Calculated properties

When the O-site N dopant in amorphous InGaZnO (In/Ga/Zn = 4/1/1) (at the oxygen site with four indium nearest neighbours at 2.14, 2.18, 2.24 and 2.40 Å prior to defect formation) is calculated with DD-PBE0 (remark: a learned potential made the glass; not checked against measurements, and a related check on crystals missed; a single hole may be bound too weakly; one site in one model), the (+1/0) charge transition level below the CBM is 0.93 eV, the (0/-1) charge transition level below the CBM is 0.91 eV, the (+1/0) charge transition level above the VBM is 1.93 eV and the (0/-1) charge transition level above the VBM is 1.95 eV. We ran HSE06 (relaxed in HSE06) on interstitial O in amorphous In-Ga-Zn oxide (In:Ga:Zn = 3:1:1) (at a site where it rests at charge 0 as a peroxide ion, with O bonded to Ga at 1.89 Å, In at 2.23 Å, and O bonded to Zn at 2.03 Å, In at 2.24 Å) (remark: a learned potential made the glass; not checked against measurements, and a related check on crystals missed; the RPA puts such levels lower in energy; one site in one model) and found that its (0/-2) charge transition level below the CBM is 0.50 eV. When O interstitial in an amorphous In-Ga mixed oxide (In:Ga = 1:1 by moles of metal) (at a site where it rests at charge 0 as a peroxide ion, with O bonded to Ga at 1.89 Å, In at 2.21 Å, and O bonded to In at 2.15 Å, Ga at 2.27 Å, In at 2.37 Å) is calculated with r2SCAN meta-GGA (remark: a learned potential made the glass; not checked against measurements, and a related check on crystals missed; the RPA puts such levels lower in energy; one site in one model), the (0/-2) charge transition level below the CBM is 0.76 eV. We ran DD-PBE0 on nitrogen substituting for oxygen in amorphous indium gallium oxide with In:Ga = 1:5 (O site, first coordination shell in the undefected structure: 3 Ga at 1.84, 1.90, 1.98 Å) (remark: a learned potential made the glass; not checked against measurements, and a related check on crystals missed; a single hole may be bound too weakly; one site in one model) and found that its (+1/0) charge transition level below the CBM is 1.36 eV and its (+1/0) charge transition level above the VBM is 3.02 eV. When the O-site F dopant in amorphous InGaZnO (In/Ga/Zn = 1/2/1) (O site, first coordination shell in the undefected structure: 2 Zn (1.87, 1.91 Å) + 1 In (1.99 Å)) is calculated with HSE06 (relaxed in HSE06) (remark: a learned potential made the glass; not checked against measurements; one site in one model; the ion has left its site, so it's more like an interstitial near a neutral vacancy; includes a lasting rearrangement of the glass), the (+1/-1) charge transition level below the CBM is -0.15 eV. We ran r2SCAN meta-GGA on O_i in a-InGaZnO4 (at a site where it rests at charge 0 as a peroxide ion, with O bonded to Ga at 1.99 Å, Zn at 2.06 Å, In at 2.30 Å, and O bonded to Zn at 1.99 Å, Zn at 2.20 Å) (remark: a learned potential made the glass; not checked against measurements, and a related check on crystals missed; a single hole may be bound too weakly; one site in one model) and found that its (-1/-2) charge transition level below the CBM is 0.88 eV and its (-1/-2) charge transition level above the VBM is 0.38 eV. We ran HSE06 (relaxed in HSE06) on an O vacancy in amorphous In-Ga oxide (In:Ga = 2:1) (180-atom sample no. 3) (remark: a learned potential made the glass; not checked against measurements; the RPA puts such levels lower in energy) and found that its +2/0 transition level depth below the conduction band edge, from the global-minimum site of each charge state is -0.34 eV. When the O-site N dopant in amorphous InGaZnO (In/Ga/Zn = 2/2/1) (oxygen site, original nearest neighbors: Ga 1.89 Å, In 2.08 Å, In 2.09 Å) is calculated with HSE06 hybrid DFT (remark: a learned potential made the glass; not checked against measurements, and a related check on crystals missed; the RPA puts such levels lower in energy; one site in one model), the (+1/-1) charge transition level below the CBM is 0.58 eV. When interstitial O in amorphous In-Ga-Zn oxide (In:Ga:Zn = 1:3:2) (at a site where it rests at charge 0 as a peroxide ion, with O bonded to Ga at 1.88 Å, Zn at 2.08 Å, and O bonded to Ga at 1.84 Å) is calculated with r2SCAN meta-GGA (remark: a learned potential made the glass; not checked against measurements, and a related check on crystals missed; the RPA puts such levels lower in energy; one site in one model), the (0/-2) charge transition level below the CBM is 1.12 eV. When an interstitial O2 in amorphous InGaZnO_x (In:Ga:Zn = 2:3:1) (next to a cavity, relaxed structure at charge 0: triplet O2 bound to In through one O at 2.56 Å, second O not metal-bound) is calculated with r2SCAN meta-GGA (remark: a learned potential made the glass; not checked against measurements, and a related check on crystals missed; one site in one model), the (0/-2) charge transition level below the CBM is 0.43 eV, the (0/-1) charge transition level below the CBM is 0.33 eV and the (-1/-2) charge transition level below the CBM is 0.53 eV. We ran HISS on O interstitial in amorphous In-Ga-Zn-O (In:Ga:Zn = 1:3:6) (site with a peroxide configuration at q = 0, O–Ga and O–Zn bonds of 1.88 and 2.04 Å on one O and 1.99 and 2.00 Å on the other, respectively) (remark: a learned potential made the glass; not checked against measurements, and a related check on crystals missed; one site in one model) and found that its (0/-2) charge transition level below the CBM is 1.40 eV and its (0/-2) charge transition level above the VBM is 2.12 eV. When the O-site N dopant in amorphous InGaZnO (In/Ga/Zn = 1/4/1) (O site, first coordination shell in the undefected structure: 3 Ga at 1.80, 1.81, 2.03 Å) is calculated with DD-PBE0 (remark: a learned potential made the glass; not checked against measurements, and a related check on crystals missed; a single hole may be bound too weakly; one site in one model; includes a lasting rearrangement of the glass), the (+1/0) charge transition level below the CBM is 1.16 eV and the (+1/0) charge transition level above the VBM is 2.80 eV. When N on O's site in amorphous In-Ga-Zn oxide (In:Ga:Zn = 4:2:3) (at an O site originally bonded to Ga at 1.89 Å, Ga at 1.92 Å, In at 2.29 Å, In at 2.30 Å) is calculated with HSE06 hybrid DFT (remark: a learned potential made the glass; not checked against measurements, and a related check on crystals missed; the RPA puts such levels lower in energy; one site in one model), the (+1/-1) charge transition level below the CBM is 0.72 eV. We ran DD-PBE0 on O interstitial in amorphous In-Ga-Zn-O (In:Ga:Zn = 2:1:3) (at a site where it rests at charge 0 as a peroxide ion, with O bonded to Zn at 1.90 Å, Zn at 2.05 Å, and O bonded to Zn at 2.08 Å, Zn at 2.12 Å, In at 2.14 Å) (remark: a learned potential made the glass; not checked against measurements, and a related check on crystals missed; one site in one model) and found that its (0/-2) charge transition level below the CBM is 1.33 eV and its (0/-2) charge transition level above the VBM is 1.73 eV. When the O-site F dopant in amorphous InGaZnO (In/Ga/Zn = 3/2/1) (original local environment of the O site: 1 Ga at 1.89 Å, 1 Zn at 1.94 Å, 2 In at 2.18 and 2.49 Å) is calculated with DD-PBE0 (remark: a learned potential made the glass; not checked against measurements; one site in one model), the (+1/-1) charge transition level below the CBM is -0.97 eV. We ran DD-PBE0 on interstitial H in amorphous In-Zn oxide (In:Zn = 2:1) (mean over samples) (remark: a learned potential made the glass; not checked against measurements; some of its traps are shallow in r2SCAN, and may ionise in a larger cell) and found that its +1/-1 transition level depth below the conduction band edge, from the global-minimum site of each charge state is -0.58 eV. We ran DD-PBE0 on nitrogen substituting for oxygen in amorphous gallium zinc oxide with Ga:Zn = 5:1 (at the oxygen site bound to gallium at 1.90 and 1.92 Å and to zinc at 2.01 and 2.12 Å prior to defect formation) (remark: a learned potential made the glass; not checked against measurements, and a related check on crystals missed; one site in one model) and found that its (+1/-1) charge transition level below the CBM is 2.11 eV and its (+1/-1) charge transition level above the VBM is 2.58 eV. We ran DD-PBE0 on F on O's site in amorphous Ga-Zn oxide (Ga:Zn = 1:1) (at an O site originally bonded to Ga at 1.91 Å, Zn at 1.98 Å, Zn at 2.00 Å, Zn at 2.02 Å) (remark: a learned potential made the glass; not checked against measurements; one site in one model) and found that its (+1/-1) charge transition level below the CBM is -0.24 eV. We ran r2SCAN+rVV10+SOC on an adatom of Au on free-standing monolayer h-BN (remark: the conduction band edge is a weakly bound state; such values missed their lab check) and found that its (+1/0) charge transition level below the CBM is 5.40 eV and its (0/-1) charge transition level below the CBM is 2.25 eV. When the +2 charge state of the peroxide created when holes self-trap in amorphous 2:1:2 In-Ga-Zn oxide (on atoms within a few Å of an O site at the top of the valence band, originally bonded to Zn at 1.91 Å, Zn at 1.95 Å, In at 2.04 Å, Zn at 2.22 Å) is calculated with DD-PBE0 (remark: a learned potential made the glass; not checked against measurements, and a related check on crystals missed; one site in one model), the (+2/0) charge transition level below the CBM is 2.12 eV and the (+2/0) charge transition level above the VBM is 1.10 eV. We ran HSE06 (relaxed in HSE06) on F on O's site in amorphous In-Ga oxide (In:Ga = 3:1) (at an O site originally bonded to Ga at 1.82 Å, In at 2.23 Å, In at 2.24 Å) (remark: a learned potential made the glass; not checked against measurements; one site in one model) and found that its (+1/-1) charge transition level below the CBM is -1.45 eV. When an O vacancy with one H inside, in amorphous GaZnO (cation ratio Ga:Zn = 1:2) (average, 7 sites, each with 1 Ga + 3 Zn around it) is calculated with HSE06 hybrid DFT (remark: a learned potential made the glass; not checked against measurements; the RPA puts such levels lower in energy; some of its traps are shallow in r2SCAN, and may ionise in a larger cell), the (+1/-1) charge transition level below the CBM is -0.30 eV and the thermodynamic transition level ε(+1/-1) measured downwards from the CBM, after any downhill hop in each charge state is -0.34 eV. We ran DD-PBE0 on Cl occupying the oxygen site in a-Ga2O3 (O site, first coordination shell in the undefected structure: 3 Ga at 1.81, 1.89, 1.90 Å) (remark: a learned potential made the glass; not checked against measurements; one site in one model; the ion has left its site, so it's more like an interstitial near a neutral vacancy) and found that its (+1/-1) charge transition level below the CBM is 0.80 eV. We ran HSE06 (relaxed in HSE06) on O interstitial in an amorphous In-Zn mixed oxide (In:Zn = 1:3 by moles of metal) (at a site where it rests at charge 0 as a peroxide ion, with O bonded to Zn at 1.98 Å, In at 2.13 Å, and O bonded to Zn at 1.95 Å, Zn at 2.16 Å, Zn at 2.19 Å) (remark: a learned potential made the glass; not checked against measurements, and a related check on crystals missed; the RPA puts such levels lower in energy; one site in one model) and found that its (0/-2) charge transition level below the CBM is 0.78 eV. When N on O's site in amorphous Ga-Zn oxide (Ga:Zn = 1:5) (at an O site originally bonded to Ga at 1.80 Å, Ga at 1.82 Å, Zn at 1.96 Å) is calculated with HISS (remark: a learned potential made the glass; not checked against measurements, and a related check on crystals missed; a single hole may be bound too weakly; one site in one model; includes a lasting rearrangement of the glass), the (+1/0) charge transition level below the CBM is 2.33 eV and the (+1/0) charge transition level above the VBM is 1.17 eV. When V_O in amorphous In-Ga-Zn-O (In:Ga:Zn = 5:1:6 at. ratio) (162-atom model no. 1) is calculated with r2SCAN meta-GGA (remark: a learned potential made the glass; not checked against measurements; the RPA puts such levels lower in energy), the +2/0 transition level depth below the conduction band edge, from the global-minimum site of each charge state is -0.66 eV. When H interstitial in an amorphous In-Zn mixed oxide (In:Zn = 1:2 by moles of metal) (site-averaged value) is calculated with HISS (remark: a learned potential made the glass; not checked against measurements; some of its traps are shallow in r2SCAN, and may ionise in a larger cell), the (+1/-1) charge transition level below the CBM is -0.64 eV, the thermodynamic transition level ε(+1/-1) measured downwards from the CBM, after any downhill hop in each charge state is -0.64 eV and the charge transition level ε(+1/-1) below the CBM with the -1 state restricted to the hydride is -0.77 eV. We ran r2SCAN meta-GGA on N on O's site in amorphous In-Ga-Zn oxide (In:Ga:Zn = 1:1:4) (at an O site originally bonded to Zn at 1.94 Å, Zn at 1.99 Å, Zn at 2.01 Å, Zn at 2.02 Å) (remark: a learned potential made the glass; not checked against measurements, and a related check on crystals missed; the RPA puts such levels lower in energy; one site in one model; may include the glass's own relaxation; includes a lasting rearrangement of the glass; in a larger cell the conduction band may take its electrons) and found that its (+1/-1) charge transition level below the CBM is 0.60 eV. When O_i in a-In2O3 (peroxo species when q = 0, r(O–In) = 2.22, 2.28, 2.34 Å and, for the partner atom, r(O′–In) = 2.15, 2.51 Å) is calculated with DD-PBE0 (remark: a learned potential made the glass; not checked against measurements, and a related check on crystals missed; a single hole may be bound too weakly; one site in one model), the (0/-1) charge transition level below the CBM is 0.43 eV, the (-1/-2) charge transition level below the CBM is 0.93 eV, the (0/-1) charge transition level above the VBM is 2.18 eV and the (-1/-2) charge transition level above the VBM is 1.67 eV. When interstitial H in amorphous Ga-Zn oxide (Ga:Zn = 2:1) (mean over samples) is calculated with HSE06 (relaxed in HSE06) (remark: a learned potential made the glass; not checked against measurements; the RPA puts such levels lower in energy), the Ec − E(+1/-1) between the ground-state sites of the two charge states (q = -1: hydride only) is -0.17 eV and the +1/-1 transition level depth below the conduction band edge, from the global-minimum site of each charge state is -0.05 eV. We ran r2SCAN meta-GGA on the O-site N dopant in amorphous InGaZnO (In/Ga/Zn = 3/1/2) (at the oxygen site with four indium nearest neighbours at 2.08, 2.16, 2.20 and 2.28 Å prior to defect formation) (remark: a learned potential made the glass; not checked against measurements, and a related check on crystals missed; the RPA puts such levels lower in energy; one site in one model) and found that its (+1/-1) charge transition level below the CBM is 0.90 eV. When an interstitial O2 molecule in amorphous In-Ga-Zn oxide (In:Ga:Zn = 5:1:3) (at a site beside a void where it rests at charge 0 as a triplet O2 molecule, with O bonded to no metal, and O bonded to no metal) is calculated with HISS (remark: a learned potential made the glass; not checked against measurements, and a related check on crystals missed; one site in one model), the (0/-2) charge transition level below the CBM is 0.37 eV, the (0/-1) charge transition level below the CBM is 0.57 eV and the (-1/-2) charge transition level below the CBM is 0.16 eV.